Task: estimate the DFT-r2SCAN result for orthorhombic Ca2PtAu [Amm2, no. 38] (remark: without LO-TO splitting).
Answer: maximum zone-center phonon frequency (no LO-TO splitting) 206 cm⁻¹

Task: estimate the optB88-vdW result for cubic Ca3GaO [Pm-3m, no. 221].
Answer: D(E) averaged from about 0.4 eV below to about 0.4 eV above EF 0.582 states/eV per atom and max. Γ phonon freq. (computed cell) 353.0 cm⁻¹

Q: What does DFT-PBEsol give for Nb3Ta4Mo [P4/mmm]?
A: The ρ(300 K) is 15.0 μΩ cm.

Task: estimate the DFT-PBEsol result for CeSeH [P63/mmc] (remark: without LO-TO splitting).
Answer: maximum zone-center phonon frequency (no LO-TO splitting) 1058 cm⁻¹

Q: What does DFT (LDA) give for rhombohedral La2ZnPtO6 [R-3, no. 148]?
A: The calculated min. direct gap is 1.765 eV.

Q: What does GW (G₀W₀@HSE06) give for tetragonal Sr2IrH5 [I4mm, no. 107] (uniaxial [001] strain of +1.2%)?
A: The calculated band gap Eg is 1.90 eV.

Q: What does vdW-DF3-opt2 give for tetragonal BaInAl [I4/mmm, no. 139]?
A: The E_f is -0.28 eV per atom.

Task: estimate the DFT-PBEsol result for cubic HfAuCuIn [F-43m, no. 216] (at the lattice parameters of HfPdCuIn).
Answer: total EPC strength λ 0.405 and average distance an electron travels between collisions at room temperature 7.199 nm